DFT results

When Pt9Mn2Ta (P4/mmm) is calculated with r2SCAN meta-GGA, the net spin moment is 0.82 μB/atom.
We ran r2SCAN meta-GGA on V4SiSb2 (I4/mcm) and found that its shear elastic modulus is 78 GPa and its Young's modulus E is 181 GPa.
When the (221) surface of MgRh2Sn (Fm-3m) is calculated with r2SCAN meta-GGA, the WF is 4.16 eV.
When Zr3HfN (Pmn21) is calculated with r2SCAN meta-GGA, the ρ_calc is 8.06 g cm⁻³, the signed distance to the hull of all other phases (positive above) is 17 meV per atom, the atomisation energy per atom is 6.47 eV/atom and the electronic DOS g(EF) is 0.61 per eV per atom.
We ran r2SCAN+rVV10 on Be2MgH6 (C2/c) and found that its bulk modulus B0 is 35 GPa.
We ran r2SCAN+U on GeMoO2 (P2/c) and found that its ρ_calc is 6.15 g cm⁻³, its signed distance to the hull of all other phases (positive above) is 210 meV per atom and its electronic DOS g(EF) is 0.14 per eV per atom.
When FeVSb (P63/mmc) is calculated with OFR2, the ρ_calc is 8.80 g cm⁻³ and the electronic DOS g(EF) is 1.05 per eV per atom.
When K2NaO4 (Ibam) is calculated with r2SCAN meta-GGA, the formation energy is -1.10 eV/atom.
We ran r2SCAN meta-GGA on Al4Co2Fe (I4/mmm) and found that its ρ_calc is 5.13 g cm⁻³, its signed distance to the hull of all other phases (positive above) is 91 meV per atom, its atomisation energy per atom is 4.39 eV/atom and its electronic DOS g(EF) is 0.21 per eV per atom.
When V4O5F7 (P1) is calculated with derived from the RPA on the spins' coupling (on r2SCAN+U's orbitals) (remark: too small to rank the orders), the RPA stabilization energy of the lowest antiferro- or ferrimagnetic order over FM is 2 meV per magnetic atom.
When the (001) face of Al2Ru (Fddd) is calculated with r2SCAN meta-GGA, the γ_surf is 2.07 J/m^2.
We ran r2SCAN meta-GGA on the (010) face of CoFe5 (Cmmm) and found that its γ_surf is 2.60 J/m^2.
When Co2Gd3Ge4 (C2/m) is calculated with PBEsol+DMFT at 600 K with a fixed double counting, the smaller of the magnetic-ion shares of the valence and conduction band edge states in DMFT, taken as 0 when no gap exists or a wide band sets it is 0.00 %.
We ran r2SCAN meta-GGA on lithium niobite (LiNbO2) and found that its ρ_calc is 5.75 g cm⁻³, its signed distance to the hull of all other phases (positive above) is -116 meV per atom and its atomisation energy per atom is 6.03 eV/atom.
We ran r2SCAN meta-GGA on Sn4Pd15Dy (P4/mmm) and found that its formation energy is -0.58 eV/atom.
We ran r2SCAN meta-GGA on MgCdSi2P4 (I-4) and found that its volume is 21.0 Å3/atom.